DFT results

- Y3PdAuAgIn3 (P3), neutral In_Y, calculated in a cell of 27 atoms: DFT (PBEsol) density of states within about 0.4 eV of the Fermi energy 0.445 states/eV per atom